Computed values

HSE run on Fr2TlScCl6 (space group Fm-3m) finished: lowest optical phonon frequency at Γ (imaginary shown as negative) = -26.42 cm^-1
GGA-PBEsol run on Ba2Pd3Ga (space group Pmm2) finished: lowest optical phonon frequency at Γ (imaginary shown as negative) = 48.72 cm^-1
GGA-PBEsol run on FrNa4Br5 (space group Immm) finished: lowest optical phonon frequency at Γ (imaginary shown as negative) = -47.68 cm^-1, mean high-frequency relative permittivity = 2.901, polarization-averaged long-wavelength refractive index = 1.703
SOGGA11 run on In3P2 (space group P-3m1) finished: lowest optical phonon frequency at Γ (imaginary shown as negative) = 76.64 cm^-1
rVV10 run on tin monoxide (space group Pmn21) finished: lowest optical phonon frequency at Γ (imaginary shown as negative) = 94.42 cm^-1
PET-OMat-S (machine-learned potential) run on Hf2AgIn (space group P4/mmm) finished: lowest optical phonon frequency at Γ (imaginary shown as negative) = 78.51 cm^-1
PET-OMat-S (machine-learned potential) run on Mg4MnSe2Te3 (space group Imm2), on the lattice of Cd4MnSe2Te3 finished: lowest optical phonon frequency at Γ (imaginary shown as negative) = 39.58 cm^-1
HSE run on GaAl3P3Sb (space group Cm), ε_[010] = -2%, uniaxial finished: lowest optical phonon frequency at Γ (imaginary shown as negative) = 64.28 cm^-1
LDA run on NbIr (space group P4/mmm), -1.5% uniaxial strain along [100], other dimensions held finished: lowest optical phonon frequency at Γ (imaginary shown as negative) = 156.8 cm^-1
r²SCAN run on Cs2Na3LiF6 (space group C2) finished: lowest optical phonon frequency at Γ (imaginary shown as negative) = 38.78 cm^-1, mean high-frequency relative permittivity = 2.113, polarization-averaged long-wavelength refractive index = 1.454
r²SCAN run on AuCuAl2O4 (space group P-6m2) finished: lowest optical phonon frequency at Γ (imaginary shown as negative) = 72.94 cm^-1, average lattice thermal conductivity at room temperature = 34.19 W/(m·K), in-plane (⊥ c) lattice thermal conductivity at room temperature = 38.53 W/(m·K), lattice thermal conductivity κ_L along c at room temperature = 25.52 W/(m·K), orientation-averaged phonon thermal conductivity at room temperature for isotopically pure material = 34.42 W/(m·K)
LDA run on Mg2CoAg (space group P4/mmm) finished: lowest optical phonon frequency at Γ (imaginary shown as negative) = 123.9 cm^-1